Simulation summary

1. AsAuSr2 (space group Fm-3m): DFT-PBEsol wavenumber of the lowest-lying optical phonon at the Brillouin zone centre (negative if imaginary) 64.06 cm^-1